Computed values

Task: estimate the transition-state theory on HSE06-D3(BJ)//r²SCAN+rVV10 result for the reaction O-H* + HfI4 → O-HfI3* + HI at a full inhibitor layer of butylphosphonic acid (bound by BuPO3H2 + OH* → PC4H10O3* + H2O; 3.4 per nm²) on OH-terminated amorphous SiO2 (4.1 OH nm⁻²) (cell footprint 1.45 nm², gas pressure set to 10 Pa) (remark: not checked against measurements; an unconfirmed saddle; one patch of a glass that a learned potential made; the slab has a lower form; with estimated vibrations).
Answer: log10 of the first-order rate constant for reaction of the adsorbed species, in s⁻¹, at 250 °C -13.3